Computed values

At the HSE06 level, Sn₂TeSe₂ (R3̄m, No. 166) shows a calculated energy gap of 0.00 eV.
At the r2SCAN level, LaNiSn (C2/m, No. 12) shows a La 5d orbital occupancy per atom of 2.2, a mean energy of the filled lanthanum 5d states measured from the Fermi level of -2.41 eV, a La 4f orbital occupancy per atom of 0.2, a mean energy of the filled lanthanum 4f states measured from the Fermi level of -1.69 eV, a Ni 3d orbital occupancy per atom of 8.9 and a mean energy of the filled nickel 3d states measured from the Fermi level of -2.01 eV.
At the r2SCAN+rVV10 level, TlNpCl₅ (C2/c, No. 15) shows a Np-projected spin moment magnitude from a calculation with spin-orbit coupling of 2.68 Bohr magnetons.
At the r2SCAN level, YRe4Si2 (P42/mnm) shows a real permittivity ε′ at 633 nm of 12 and an imaginary part of the dielectric constant at a wavelength of 633 nm of 20.
At the r2SCAN level, NaLaNb₂O₇ (I4̄m2, No. 119) shows a splitting of the top two valence bands of 0.00 eV.
According to r2SCAN, ZrCo₂Al₅ (I4/mmm, No. 139) has an atomic volume of 14.3 Å³ per atom.
According to r2SCAN, Ti₃V₃C (Fd3̄m, No. 227) has an average atomic basin volume of titanium from Bader analysis of 11.2 Å³, an average atomic basin volume of vanadium from Bader analysis of 16.1 Å³ and an average atomic basin volume of carbon from Bader analysis of 14.3 Å³.
At the r2SCAN+rVV10 level, Pr₂(C₂O₄)₃·6H₂O (P2₁/c, No. 14) shows an electron effective mass m* of 6.80 m_0.
At the HSE06 level, Na₃Zn₂O₄ (Pnnm, No. 58) shows a calculated Eg (one spin channel) of 4.21 eV.
According to r2SCAN, HfCuAl₅ (P4/mmm, No. 123) has a reflectance at 450 nm of 54 %, a reflectance at 550 nm of 54 %, a reflectance at 633 nm of 58 % and a reflectance at 650 nm of 59 %.
According to r2SCAN, U₂PN₂ (P3̄m1, No. 164) has a volume-normalized absorption cross section of a small nanosphere in water (400–700 nm) of 9.8 μm²/μm³ and a volume-normalized absorption cross section of a small nanosphere in water (700–1350 nm) of 5.6 μm²/μm³.
According to r2SCAN+U+rVV10, Ti2ICl3 (Pmn21) has an E_f of -1.64 eV per atom.
According to r2SCAN, BaSr₃Au₃ (Cmcm, No. 63) has a Ba 5d partial density of states at the Fermi level per eV per Ba atom of 1.19, a Sr 4d partial density of states at the Fermi level per eV per Sr atom of 0.57 and an Au 5d partial density of states at the Fermi level per eV per Au atom of 0.023.
According to r2SCAN+rVV10, RaSbO2At (Cmcm) has an average net Bader charge per Ra atom of 1.58 e, an average net Bader charge per Sb atom of 1.84 e, an average net Bader charge per O atom of -1.35 e and an average net Bader charge per At atom of -0.72 e.
At the r2SCAN level, ScPd (Pnma) shows a volume-normalized absorption cross section of a small nanosphere in water (400–700 nm) of 21 μm²/μm³ and a volume-normalized absorption cross section of a small nanosphere in water (700–1350 nm) of 6.3 μm²/μm³.
At the r2SCAN+rVV10 shifted to the HSE06 gap level, TlPuH2Br8 (P-1) shows a calculated excess of the optical onset over the energy gap of 0.22 eV, a direct-transition absorption onset at α = 10 × 10⁴ cm⁻¹ of 1.53 eV, an absorption coefficient at 589 nm from direct transitions of 11 per μm and a η_max of an ideal 0.5 μm thick solar cell (direct transitions only) of 26.0 %.
According to r2SCAN, HfAl₂ (Fd3̄m, No. 227) has an electronic density of states N(EF) with SO coupling of 0.24 per eV per atom and an E_coh (SOC) of 4.91 eV per atom.
According to r2SCAN, Co₂AgSn₄ (R3̄m, No. 166) has a B0 of 96 GPa.
According to r2SCAN, SrLuCuS3 (Cmcm) has a B0 of 63 GPa.
At the r2SCAN level, GaNb₂S₄ (Imm2, No. 44) shows a CIELAB lightness L* of 67, a redness (a*) of 1, a CIELAB b* (+ yellow, − blue) of -5 and a C* (CIELAB color) of 5.
At the r2SCAN level, Rh₂SiAs (Pmc2₁, No. 26) shows a worst-axis ρ0λ of 47.9 ×10⁻¹⁶ Ω m².
According to r2SCAN, Ca₂Pt₂In₃Ge (Cm, No. 8) has a Ge 4s orbital occupancy per atom of 1.5, a mean energy of the filled germanium 4s states measured from the Fermi level of -8.71 eV, a Ge 4p orbital occupancy per atom of 3.1 and a mean energy of the filled germanium 4p states measured from the Fermi level of -3.27 eV.
According to r2SCAN, Ti4PdIn5 (P4/mmm) has a Ti 3d partial density of states at the Fermi level per eV per Ti atom of 1.03, a Pd 4d partial density of states at the Fermi level per eV per Pd atom of 0.19, an In 5s partial density of states at the Fermi level per eV per In atom of 0.011 and an In 5p partial density of states at the Fermi level per eV per In atom of 0.16.
According to r2SCAN+rVV10 shifted to the HSE06 gap, K₂CuNbSe₄ (Fddd, No. 70) has a calculated excess of the optical onset over the energy gap of 0.26 eV, a direct-transition absorption onset at α = 10 × 10⁴ cm⁻¹ of 2.91 eV, an absorption coefficient at 589 nm from direct transitions of 0.00 per μm and a η_max of an ideal 0.5 μm thick solar cell (direct transitions only) of 7.2 %.